First-principles data

Task: estimate the PBEsol ΔSCF on r²SCAN+rVV10 geometries result for a Cl atom (bonded to C of the surface) of reacted BCl3 (split into BCl2 (on O) and CH3Cl (with CH3 from the slab, with no bond to the surface)) on OCH3-terminated α-cristobalite SiO2(101) (4.9 OCH3/nm²) (coverage 0.61 per nm²) (remark: not checked against measurements; other products may be lower).
Answer: Cl 2p3/2 binding energy minus that of Cl bonded to B in gaseous BCl3 -2.17 eV

Q: What does r²SCAN ΔSCF on r²SCAN+rVV10 geometries give for a Cl atom (bonded to 3 Au of the surface) of the adsorbed product of the step MoCl5 → MoCl4* + Cl* on clean Au(111) (coverage 0.86 per nm²) (remark: not checked against measurements; the real surface's full reconstruction is left out; the product may have lower forms)?
A: The BE(Cl 2p3/2) + Φ(adsorbate-free surface) − BE(Cl 2p3/2, Cl bonded to H in HCl gas) is -4.84 eV, the Cl 2p3/2 BE shift, initial-state part (adsorbate-free surface WF added, reference: Cl bonded to H in gas-phase HCl) is -0.09 eV and the electronic relaxation part of the work-function-corrected chlorine 2p3/2 XPS shift vs. Cl attached to H in HCl vapour (Φ of the adsorbate-free surface added) is -4.75 eV.

Task: estimate the HSE06 ΔSCF on r²SCAN+rVV10 geometries result for a Cl atom (bonded to Si of the surface) of reacted SOCl2 (split into ClOS (on Si) and Cl (on Si)) on Si(111) with a full monolayer of H, one bound to each top Si atom (coverage 0.87 per nm²) (remark: not checked against measurements; other products may be lower).
Answer: Cl 2p3/2 binding energy minus that of Cl bonded to S in gaseous SOCl2 -2.44 eV

Task: estimate the HSE06 ΔSCF on r²SCAN+rVV10 geometries result for a Cl atom (in Cl4Nb; bonded to Nb, and to Hf of the surface; one of 3 alike) of reacted NbCl5 (split into Cl4Nb (on Hf and O) and Cl (on Hf)) on bare monoclinic HfO2(-111) (coverage 0.76 per nm²) (remark: not checked against measurements; other products may be lower).
Answer: Cl 2p3/2 core-level shift vs. the mean of the 5 Cl atoms bonded to Nb in gas-phase NbCl5 -1.92 eV

Q: What does PBEsol ΔSCF on r²SCAN+rVV10 geometries give for a Cl atom (bonded to Ta; Cl-Ta 2.36 Å) of intact adsorbed TaCl5 on clean α-Al2O3(0001) surface (coverage 0.73 per nm²) (remark: not checked against measurements)?
A: The Cl 2p3/2 core-level shift vs. the mean of the 5 Cl atoms bonded to Ta in gas-phase TaCl5 is -2.50 eV.

Q: What does RPBE ΔSCF on r²SCAN+rVV10 geometries give for a Cl atom (bonded to Ge, and to Ti of the surface; one of 4 alike) of intact adsorbed GeCl4 on pristine TiN(100) (coverage 0.86 per nm²) (remark: not checked against measurements; partly dissociated, with a bond stretched by over 18%)?
A: The BE(Cl 2p3/2) + Φ(adsorbate-free surface) − BE(Cl 2p3/2, Cl bonded to Ge in GeCl4 gas) is -4.96 eV.

Task: estimate the PBEsol ΔSCF on r²SCAN+rVV10 geometries result for a Cl atom (bonded to Ta, and to Si of the surface) of intact adsorbed TaCl5 on bare Si0.5Ge0.5(100) slab with surface dimers buckled in a p(2 × 2) pattern (coverage 0.82 per nm²) (remark: not checked against measurements; one random arrangement of the alloy; partly dissociated, with a bond stretched by over 18%).
Answer: Cl 2p3/2 core-level shift vs. the mean of the 5 Cl atoms bonded to Ta in gas-phase TaCl5 -1.79 eV

Task: estimate the RPBE ΔSCF on r²SCAN+rVV10 geometries result for a Cl atom (bonded to 3 W of the surface) of the adsorbed product of the step SiCl4 → SiCl3* + Cl* on bare W(110) (coverage 0.88 per nm²) (remark: not checked against measurements; the product may have lower forms).
Answer: BE(Cl 2p3/2) + Φ(adsorbate-free surface) − BE(Cl 2p3/2, Cl bonded to Si in SiCl4 gas) -2.34 eV

Task: estimate the PBEsol ΔSCF on r²SCAN+rVV10 geometries result for a Cl atom (bonded to Si, and to Si of the surface) of intact adsorbed SiMe3Cl on clean (10-10) surface of β-Si3N4 (coverage 0.76 per nm²) (remark: not checked against measurements; at best metastable, as a reacted form is lower).
Answer: Cl 2p3/2 binding energy minus that of Cl bonded to Si in gaseous SiMe3Cl 1.53 eV

Q: What does PBEsol ΔSCF on r²SCAN+rVV10 geometries give for a Cl atom (in ClH2Si; bonded to Si) of reacted SiH2Cl2 (split into ClFH2Si (with F from the slab, with no bond to the surface) and Cl (on Zn)) on wurtzite ZnO(10-10) fluorinated to 11.9 F/nm² (coverage 0.75 per nm²) (remark: not checked against measurements; the surface is metastable, as it has a lower form; other products may be lower)?
A: The Cl 2p3/2 binding energy minus that of Cl bonded to Si in gaseous SiH2Cl2 is -0.33 eV.

Task: estimate the PBEsol ΔSCF on r²SCAN+rVV10 geometries result for a Cl atom (bonded to Mg of the surface) of the adsorbed product of the step TiCl4 → TiCl3* + Cl* on pristine MgO(100) (coverage 0.71 per nm²) (remark: not checked against measurements; the product may have lower forms).
Answer: Cl 2p3/2 binding energy minus that of Cl bonded to Ti in gaseous TiCl4 -5.04 eV

Task: estimate the PBEsol ΔSCF on r²SCAN+rVV10 geometries result for a Cl atom (in ClP; bonded to P; accepting an H bond from O) of reacted PCl3 (split into ClP (on O) and 2 × Cl (on Zr)) on hydroxylated monoclinic ZrO2 (-111) facet with 4.5 μ-OH groups per nm² (coverage 0.75 per nm²) (remark: not checked against measurements; other products may be lower).
Answer: Cl 2p3/2 binding energy minus that of Cl bonded to P in gaseous PCl3 -2.95 eV